{"formula": "gaseous WH3", "case": "name: tungsten trihydride", "xc": "ωB97X-D3(BJ)", "ZPVE [eV]": 0.479}
{"formula": "C15 Laves phase BaPd2", "sg": "Fd-3m", "case": "r2SCAN structure", "xc": "LAK", "areal ballistic conductance for transport normal to the (001) plane [×10¹⁵ S/m²]": 0.125, "areal ballistic conductance for transport normal to the (110) plane [×10¹⁵ S/m²]": 0.127, "areal ballistic conductance for transport normal to the (111) plane [×10¹⁵ S/m²]": 0.131}
{"formula": "cubic In2O3", "case": "F interstitial (F_i), charge -1", "xc": "r2SCAN meta-GGA", "average net Bader charge of 3 indium atoms at a distance of 2.2 Å from the defect centre [e]": 1.98, "Bader charge of one In atom 2.4 Å from the defect center [e]": 1.97, "average net Bader charge of 3 oxygen atoms at a distance of 2.4 Å from the defect centre [e]": -1.27, "average net Bader charge of 3 oxygen atoms at a distance of 2.6 Å from the defect centre [e]": -1.28, "average net Bader charge of 3 oxygen atoms at a distance of 3.5 Å from the defect centre [e]": -1.29, "average net Bader charge of 2 indium atoms at a distance of 3.8 Å from the defect centre [e]": 1.93}
{"formula": "amorphous oxide of In and Ga in the atomic ratio 1:5", "case": "Ga atom (bonded to 5 O at 1.88 to 1.93 Å), defect-free, quenched sample 1", "xc": "LAK on r2SCAN geometries", "remark": "such values missed their lab check; a learned potential made the glass", "C_Q(⁷¹Ga) [MHz]": -12.3}
{"formula": "gadolinium-doped tetragonal Hf0.5Zr0.5O2 (space group P42/nmc) with Gd on 6.25% of its cation sites and compensating vacancies on 1.56% of its O sites", "case": "clamped to the polar phase's (111) plane at -1% biaxial strain, in its own lowest orientation, one quasi-random Hf15Zr15Gd2O63 cell", "xc": "HSE06 on r2SCAN+rVV10 geometries", "remark": "not checked against measurements; 4f levels left out", "ΔE_HOMO relative to the polar Pca2_1 film, aligned at the anions [eV]": -0.02, "anion-aligned conduction band edge, with the polar Pca21 film's conduction band edge as zero [eV]": 0.83}
{"formula": "m-ZrO2 (100) slab in vacuum (P21/c, 6 cation layers)", "case": "1×2 cell, bare", "xc": "HSE06 on r2SCAN+rVV10 geometries", "remark": "not checked against measurements; the k-mesh can miss a band edge", "average bulk-based EA of the two surfaces [eV]": 3.30}
{"formula": "bare (111)-oriented iridium surface", "case": "ordered monolayer of the carboxylic acid C19H38O2 (R-COOH → RCOO* + ½ H2, R = octadecyl)", "xc": "r2SCAN+rVV10 on rev-vdW-DF2 geometries", "remark": "not checked against measurements; a thicker slab probably binds a little more strongly; a small difference, which magnifies errors", "energy change per molecule added on taking the packing density from 3.93 to 4.49 per nm² (negative if energy is released) [eV]": -3.2, "energy change per molecule added on taking the packing density from 4.49 to 5.24 per nm² (negative if energy is released) [eV]": -0.3}
{"formula": "clean (010) surface of β-Ga2O3", "case": "Cl atom (bonded to 2 Ga of the surface) of the adsorbed product of the step HfCl4 → HfCl3* + Cl*, coverage 0.73 per nm²", "xc": "PBEsol ΔSCF on r2SCAN+rVV10 geometries", "remark": "not checked against measurements; the surface is metastable, as it has a lower form; the product may have lower forms", "ΔBE(Cl 2p3/2) vs. Cl bonded to Hf in HfCl4(g) [eV]": -0.78}
{"formula": "interstitial molecular O2 in amorphous indium zinc oxide (In:Zn = 1:1)", "case": "at a site beside a void where it rests at charge 0 as a triplet O2 molecule, with O bonded to Zn at 2.39 Å, and O bonded to Zn at 2.46 Å", "xc": "HSE06 hybrid DFT", "remark": "a learned potential made the glass; not checked against measurements, and a related check on crystals missed; one site in one model", "(0/-1) CTL below the CBM [eV]": 0.62}
{"formula": "Mo", "sg": "Im-3m, #229", "case": "free-standing (111) nanofilm (thickness 0.18 nm), 2 atomic layers, 300 K, current along [10-1]", "xc": "RPBE on rescaled r2SCAN geometries", "remark": "not checked against measurements; gapped, so only thermal carriers conduct and the value is very unsure", "ballistic conductance per unit width [G₀/nm]": 0.000, "Sharvin conductance per unit area [×10¹⁵ S/m²]": 0.000, "ratio of ballistic conductance per cross-sectional area to that of the bulk": 0.000, "conductivity normalised by its bulk value at the same constant τ": 0.000}
{"formula": "reaction Ru(Me-amd)2(CO)2* + O* → Ru(CH3NC(CH3)NCH2)(Me-amd)(CO)2* + OH* on Ru(10-11)", "case": "Me-amd: N,N'-dimethylacetamidinate", "xc": "harmonic transition-state theory on rev-vdW-DF2", "remark": "this method missed its lab check on barriers; a lower path, on which other bonds change too, may exist", "200 °C forward rate constant per site at unit coverages, log10(k/s⁻¹)": -1.8, "300 °C forward rate constant per site at unit coverages, log10(k/s⁻¹)": 0.7, "400 °C forward rate constant per site at unit coverages, log10(k/s⁻¹)": 2.4, "log10 of the reverse rate constant in s⁻¹ at 300 °C, per site at unit coverages": 0.9}
{"formula": "a-MoO3 surface (4.1 OH nm⁻²) representing the native oxide of molybdenum", "case": "(ethylcyclopentadienyl)(pyrrolyl)ruthenium adsorbed, 1.46 nm² cell", "xc": "r2SCAN+rVV10", "remark": "one patch of a glass that a learned potential made", "shortest nitrogen–hydrogen distance, from the molecule to the surface [angstrom]": 1.62, "net QTAIM (Bader) charge of the adsorbed species [e]": 0.17}